Compound	System	Method	Remark	Result
Al/Ta co-substituted Pca2₁ Hf0.5Zr0.5O2 (Al on 3.12% of cation sites, Ta on 3.12% of cation sites)	fully relaxed, single Hf15Zr15AlTaO64 SQS	DFT (PBEsol)	-	mean static relative permittivity at constant strain 24.6; static dielectric tensor component ε_11 at fixed strain, with 1 along the long axis a 21.2; constant-strain static dielectric constant, b-axis component 27.1; static dielectric constant parallel to the polarization axis c at constant strain 25.5
polar orthorhombic (Pca21) ZrO2 with Y on 12.5% of the cation sites and compensating vacancies on 3.12% of the O sites, with the dopants filling adjacent cation planes in turn, normal to the polar phase's b axis	stress-free, Zr28Y4O62 cell	DFT-LDA	the polar phase is strongly distorted	mean static relative permittivity at constant strain 36.4; orientationally averaged ε_∞ 5.30; static dielectric tensor component ε_11 at fixed strain, with 1 along the long axis a 24.0; constant-strain static dielectric constant, b-axis component 28.8; static dielectric constant parallel to the polarization axis c at constant strain 56.3
monoclinic Hf0.5Zr0.5O2, space group P21/c, doped with lead (3.12% of cation sites) and containing 1.56% compensating oxygen vacancies	fully relaxed, single Zr16Hf15PbO63 SQS	DFT-LDA	-	mean static relative permittivity at constant strain 19.1; lowest principal low-frequency permittivity at constant strain, electronic plus ionic 15.7; intermediate principal static dielectric constant (strain-clamped) 20.0; largest principal static relative permittivity ε^S 21.5
rutile TiO2 with 1 Al for Ti and 1 F for O in 16 formula units	lowest arrangement found, stress-free, space group Cm, the ideal rutile cell's axes a ≤ b, single domain at 0 K and fixed strain	r2SCAN+rVV10 with PBEsol's Born charges and ε∞	this method missed its lab check; the cell is polar, so this may be a frozen ferroelectric's response; undoped rutile TiO2 comes out much too soft	avg. static dielectric constant κ 206; total (electronic + ionic) dielectric constant along a 146; static permittivity in the b direction 146; static permittivity parallel to the c axis 325
monoclinic (P21/c) HfO2 with Sr on 3.12% of the cation sites and compensating vacancies on 1.56% of the O sites	clamped to the polar phase's (001) plane at -1% biaxial strain, in its own lowest orientation, one quasi-random Hf31SrO63 cell	r2SCAN meta-GGA	not checked against measurements	mean static relative permittivity at constant strain 17.3; strain-clamped static relative permittivity normal to the film, longest cell axis out of plane and unique twofold axis in plane 15.0; orientationally averaged ε_∞ 4.53; lowest principal low-frequency permittivity at constant strain, electronic plus ionic 14.6; intermediate principal static dielectric constant (strain-clamped) 18.6; largest principal static relative permittivity ε^S 18.9
monoclinic (P21/c) ZrO2	clamped to the polar phase's (111) plane at +1% biaxial strain, in its own lowest orientation	DFT-LDA	not checked against measurements	mean static relative permittivity at constant strain 20.8; clamped out-of-plane static dielectric constant, long axis tilted ~55° and 2-fold axis ~55° from the film normal, the normal lying within the obtuse angle 21.7; orientationally averaged ε_∞ 5.50; lowest principal low-frequency permittivity at constant strain, electronic plus ionic 18.4; intermediate principal static dielectric constant (strain-clamped) 21.2; largest principal static relative permittivity ε^S 22.8
O-deficient Si-doped monoclinic ZrO2 (P21/c), 6.25% of cations replaced by Si and 1.56% of O sites vacant without charge compensation	fully relaxed, single Zr30Si2O63 SQS	DFT (PBEsol)	not checked against measurements	mean static relative permittivity at constant strain 20.1; orientationally averaged ε_∞ 5.31; lowest principal low-frequency permittivity at constant strain, electronic plus ionic 17.3; intermediate principal static dielectric constant (strain-clamped) 20.4; largest principal static relative permittivity ε^S 22.7
tetragonal (P42/nmc) ZrO2 with Ca on 3.12% of the cation sites and compensating vacancies on 1.56% of the O sites	clamped to the polar phase's (111) plane at -2% biaxial strain, in its own lowest orientation, one quasi-random Zr31CaO63 cell	DFT-LDA	the same calculation in r2SCAN+rVV10 missed its lab check; functionals disagree widely	mean static relative permittivity at constant strain 37.9; static permittivity normal to the film at fixed strain, with its fourfold axis at about 55° to the film's normal 47.2; lowest principal low-frequency permittivity at constant strain, electronic plus ionic 21.5; intermediate principal static dielectric constant (strain-clamped) 35.1; largest principal static relative permittivity ε^S 57.1
monoclinic (P21/c) HfO2 with Zr on 50% of the cation sites	stress-free, one quasi-random Hf16Zr16O64 cell	DFT (PBEsol)	-	mean static relative permittivity at constant strain 19.4; lowest principal low-frequency permittivity at constant strain, electronic plus ionic 15.9; intermediate principal static dielectric constant (strain-clamped) 20.1; largest principal static relative permittivity ε^S 22.2
Cd-doped tetragonal (P42/nmc) Hf0.5Zr0.5O2 with Cd on 9.38% of cation sites and compensating vacancies on 4.69% of O sites	fully relaxed, single Zr15Hf14Cd3O61 SQS	DFT-LDA	the same calculation in r2SCAN+rVV10 missed its lab check; the tetragonal cell is distorted, and is tetragonal only on average; the cell is held, and may deform if free	mean static relative permittivity at constant strain 32.9; lowest principal low-frequency permittivity at constant strain, electronic plus ionic 24.3; intermediate principal static dielectric constant (strain-clamped) 31.3; largest principal static relative permittivity ε^S 43.1
polar orthorhombic (Pca21) Hf0.5Zr0.5O2 with Sc on 6.25% of the cation sites, compensating vacancies on 1.56% of the O sites and uncompensated vacancies on 1.56% of the O sites	stress-free, one quasi-random Hf15Zr15Sc2O62 cell	DFT (PBEsol)	not checked against measurements	mean static relative permittivity at constant strain 24.2; orientationally averaged ε_∞ 5.54; static dielectric tensor component ε_11 at fixed strain, with 1 along the long axis a 21.3; constant-strain static dielectric constant, b-axis component 25.7; static dielectric constant parallel to the polarization axis c at constant strain 25.6
perovskite CaTiO3 with 1 La for Ca and 1 Ga for Ti in 8 formula units	one quasi-random cell, stress-free, space group P1, pseudocubic axes a ≤ b ≤ c, single domain at 0 K and fixed strain	r2SCAN+rVV10 with PBEsol's Born charges and ε∞	this method missed its lab check; the cell is polar, so this may be a frozen ferroelectric's response; r2SCAN+rVV10 overestimates undoped CaTiO3's permittivity	avg. static dielectric constant κ 167; total (electronic + ionic) dielectric constant along a 121; static permittivity in the b direction 213; static permittivity parallel to the c axis 168
P21/c monoclinic phase of ZrO2 with Ce dopants occupying 6.25% of cation sites	in-plane lattice fixed to the polar phase's (001) plane at +3% biaxial strain, most stable orientation of this phase, one Zr30Ce2O64 special quasirandom structure	DFT-LDA	not checked against measurements	mean static relative permittivity at constant strain 20.5; strain-clamped static permittivity along the film normal, with both the long axis and the twofold axis in the plane of the film 22.7; orientationally averaged ε_∞ 5.41; lowest principal low-frequency permittivity at constant strain, electronic plus ionic 17.6; intermediate principal static dielectric constant (strain-clamped) 21.3; largest principal static relative permittivity ε^S 22.7
monoclinic Hf0.5Zr0.5O2, space group P21/c, doped with strontium (3.12% of cation sites) and containing 1.56% compensating oxygen vacancies	in-plane lattice fixed to the polar phase's (001) plane at +1% biaxial strain, most stable orientation of this phase, one Zr16Hf15SrO63 special quasirandom structure	DFT-LDA	not checked against measurements	mean static relative permittivity at constant strain 19.1; strain-clamped static relative permittivity normal to the film, longest cell axis out of plane and unique twofold axis in plane 15.8; orientationally averaged ε_∞ 5.11; lowest principal low-frequency permittivity at constant strain, electronic plus ionic 15.5; intermediate principal static dielectric constant (strain-clamped) 20.5; largest principal static relative permittivity ε^S 21.1
polar orthorhombic Hf0.5Zr0.5O2 with Te substituting for 3.12% of the cations	fully relaxed, single Zr16Hf15TeO64 SQS	HSE06 hybrid DFT	-	mean static relative permittivity at constant strain 23.3; static dielectric tensor component ε_11 at fixed strain, with 1 along the long axis a 20.8; constant-strain static dielectric constant, b-axis component 25.3; static dielectric constant parallel to the polarization axis c at constant strain 23.9
monoclinic ZrO2, space group P21/c, doped with barium (3.12% of cation sites) and containing 1.56% compensating oxygen vacancies	fully relaxed, single Zr31BaO63 SQS	r2SCAN+rVV10	-	mean static relative permittivity at constant strain 20.1; lowest principal low-frequency permittivity at constant strain, electronic plus ionic 16.6; intermediate principal static dielectric constant (strain-clamped) 21.5; largest principal static relative permittivity ε^S 22.3
monoclinic HfO2, space group P21/c, doped with yttrium (6.25% of cation sites) and containing 1.56% compensating oxygen vacancies	fully relaxed, single Hf30Y2O63 SQS	HSE06 hybrid DFT	-	mean static relative permittivity at constant strain 16.9; lowest principal low-frequency permittivity at constant strain, electronic plus ionic 14.4; intermediate principal static dielectric constant (strain-clamped) 17.4; largest principal static relative permittivity ε^S 18.7
Eu-doped tetragonal (P42/nmc) HfO2 with Eu on 12.5% of cation sites and compensating vacancies on 3.12% of O sites	fully relaxed, single Hf28Eu4O62 SQS	DFT-LDA	the same calculation in r2SCAN+rVV10 missed its lab check; the tetragonal cell is distorted, and is tetragonal only on average	mean static relative permittivity at constant strain 34.3; lowest principal low-frequency permittivity at constant strain, electronic plus ionic 28.7; intermediate principal static dielectric constant (strain-clamped) 34.8; largest principal static relative permittivity ε^S 39.4
Sm-doped tetragonal (P42/nmc) ZrO2 with Sm on 18.8% of cation sites and compensating vacancies on 4.69% of O sites	fully relaxed, single Zr26Sm6O61 SQS	r2SCAN meta-GGA	the same calculation in r2SCAN+rVV10 missed its lab check; the tetragonal cell is distorted, and is tetragonal only on average; the cell is held, and may deform if free; nearer to cubic than to tetragonal	mean static relative permittivity at constant strain 35.2; lowest principal low-frequency permittivity at constant strain, electronic plus ionic 30.5; intermediate principal static dielectric constant (strain-clamped) 35.8; largest principal static relative permittivity ε^S 39.2
Zn-doped polar orthorhombic ZrO2 (Pca2₁) with Zn on 3.12% of cation sites and charge-compensating vacancies on 1.56% of O sites	(001) film, -2% epitaxial strain, one Zr31ZnO63 SQS supercell	r2SCAN+rVV10	not checked against measurements	mean static relative permittivity at constant strain 24.6; ε_zz^S (static, z along the film normal) 29.5; orientationally averaged ε_∞ 5.02; static dielectric tensor component ε_11 at fixed strain, with 1 along the long axis a 20.1; constant-strain static dielectric constant, b-axis component 24.1; static dielectric constant parallel to the polarization axis c at constant strain 29.5
perovskite SrTiO3 with 1 Ba for Sr in 4 formula units	(111) film at +2% biaxial strain, space group Pm, pseudocubic axes a ≤ b ≤ c, single domain at 0 K and fixed strain	DFT-LDA	the same calculation in r2SCAN+rVV10 missed its lab check; for one orientation of the dopants; the cell is polar, so this may be a frozen ferroelectric's response; its symmetry isn't settled; omits the quantum motion that keeps real SrTiO3 non-polar	avg. static dielectric constant κ 130; static out-of-plane permittivity 96.6; total (electronic + ionic) dielectric constant along a 82.2; static permittivity in the b direction 153; static permittivity parallel to the c axis 153
La-doped tetragonal (P42/nmc) Hf0.5Zr0.5O2 with La on 12.5% of cation sites and compensating vacancies on 3.12% of O sites	in-plane lattice fixed to the polar phase's (111) plane at +2% biaxial strain, most stable orientation of this phase, one Hf14Zr14La4O62 special quasirandom structure	r2SCAN+rVV10	this method missed its lab check; the tetragonal cell is distorted, and is tetragonal only on average	mean static relative permittivity at constant strain 35.9; static permittivity normal to the film at fixed strain, with its fourfold axis at about 55° to the film's normal 29.4; lowest principal low-frequency permittivity at constant strain, electronic plus ionic 27.5; intermediate principal static dielectric constant (strain-clamped) 34.5; largest principal static relative permittivity ε^S 45.6
monoclinic HfO2, space group P21/c, doped with neodymium (18.8% of cation sites) and containing 4.69% compensating oxygen vacancies	fully relaxed, single Hf26Nd6O61 SQS	HSE06 hybrid DFT	-	mean static relative permittivity at constant strain 17.9; lowest principal low-frequency permittivity at constant strain, electronic plus ionic 15.9; intermediate principal static dielectric constant (strain-clamped) 18.0; largest principal static relative permittivity ε^S 19.9
monoclinic P21/c phase of ZrO2 with 3.12% uncompensated vacancies on the O sublattice	epitaxially matched to polar-phase (111) at +2% in-plane biaxial strain, oriented to minimize its own energy, Zr32O62 cell	r2SCAN+rVV10	not checked against measurements	mean static relative permittivity at constant strain 21.6; clamped out-of-plane static dielectric constant, long axis tilted ~55° and 2-fold axis ~55° from the film normal, the normal lying within the obtuse angle 22.1; orientationally averaged ε_∞ 5.63; lowest principal low-frequency permittivity at constant strain, electronic plus ionic 18.5; intermediate principal static dielectric constant (strain-clamped) 23.0; largest principal static relative permittivity ε^S 23.3
6.25 cat.% Y-doped tetragonal ZrO2 (P42/nmc) with 1.56% compensating plus 3.12% uncompensated vacancies on the O sites	fully relaxed, single Zr30Y2O61 SQS	DFT (PBEsol)	the same calculation in r2SCAN+rVV10 missed its lab check	mean static relative permittivity at constant strain 42.5; lowest principal low-frequency permittivity at constant strain, electronic plus ionic 23.9; intermediate principal static dielectric constant (strain-clamped) 46.5; largest principal static relative permittivity ε^S 57.3
perovskite SrTiO3	(110) film at -2% biaxial strain, space group Imm2, pseudocubic axes a ≤ b, single domain at 0 K and fixed strain	DFT (PBEsol)	the same calculation in r2SCAN+rVV10 missed its lab check; functionals disagree over twofold along one direction; functionals disagree on whether it's polar; the cell is polar, so this may be a frozen ferroelectric's response; omits the quantum motion that keeps real SrTiO3 non-polar	avg. static dielectric constant κ 330; static out-of-plane permittivity 339; total (electronic + ionic) dielectric constant along a 437; static permittivity in the b direction 414; static permittivity parallel to the c axis 139
CaTiO3 perovskite (1 Y replacing Ti, 1 H interstitial, 8-f.u. cell)	most stable configuration found, fully relaxed, P1 symmetry, pseudocubic a ≤ b ≤ c, clamped single-domain values at 0 K	r2SCAN+rVV10 with PBEsol's Born charges and ε∞	this method missed its lab check; the cell is polar, so this may be a frozen ferroelectric's response; r2SCAN+rVV10 overestimates undoped CaTiO3's permittivity	avg. static dielectric constant κ 74.9; total (electronic + ionic) dielectric constant along a 62.3; static permittivity in the b direction 127; static permittivity parallel to the c axis 35.2
P21/c monoclinic phase of HfO2 with Zr dopants occupying 25% of cation sites	fully relaxed, single Hf24Zr8O64 SQS	HSE06 hybrid DFT	-	mean static relative permittivity at constant strain 17.5; lowest principal low-frequency permittivity at constant strain, electronic plus ionic 14.7; intermediate principal static dielectric constant (strain-clamped) 18.0; largest principal static relative permittivity ε^S 19.8
anatase TiO2 co-doped with 1 Ga on Ti and 1 Cl on O sites per 8 formula units	space group P1, lowest-energy configuration sampled, fully relaxed at zero pressure, a ≤ b in the parent anatase frame, single domain, strain held fixed, 0 K	DFT-LDA	the same calculation in r2SCAN+rVV10 missed its lab check	avg. static dielectric constant κ 22.6; total (electronic + ionic) dielectric constant along a 28.4; static permittivity in the b direction 18.1; static permittivity parallel to the c axis 21.3
perovskite compound SrTiO3	(001) film clamped to the lattice of SrVO3, space group I4cm, pseudocubic axes a ≤ b, single domain at 0 K and fixed strain	r2SCAN+rVV10 with PBEsol's Born charges and ε∞	this method missed its lab check; the cell is polar, so this may be a frozen ferroelectric's response; omits the quantum motion that keeps real SrTiO3 non-polar	avg. static dielectric constant κ 87.3; static out-of-plane permittivity 55.9; total (electronic + ionic) dielectric constant along a 103; static permittivity in the b direction 103; static permittivity parallel to the c axis 55.9
tetragonal (P42/nmc) HfO2 with Sc on 6.25% of the cation sites and compensating vacancies on 1.56% of the O sites	clamped to the polar phase's (111) plane at +2% biaxial strain, in its own lowest orientation, one quasi-random Hf30Sc2O63 cell	r2SCAN meta-GGA	the same calculation in r2SCAN+rVV10 missed its lab check; the tetragonal cell is distorted, and is tetragonal only on average	mean static relative permittivity at constant strain 29.8; static permittivity normal to the film at fixed strain, with its fourfold axis at about 55° to the film's normal 25.2; lowest principal low-frequency permittivity at constant strain, electronic plus ionic 18.3; intermediate principal static dielectric constant (strain-clamped) 28.4; largest principal static relative permittivity ε^S 42.8
ZrO2 in the monoclinic P21/c phase with cation-site fractions of 12.5% La and 6.25% Ce and a compensating O-site vacancy fraction of 3.12%	fully relaxed, single Zr26La4Ce2O62 SQS	DFT-LDA	-	mean static relative permittivity at constant strain 21.4; lowest principal low-frequency permittivity at constant strain, electronic plus ionic 18.7; intermediate principal static dielectric constant (strain-clamped) 21.6; largest principal static relative permittivity ε^S 23.8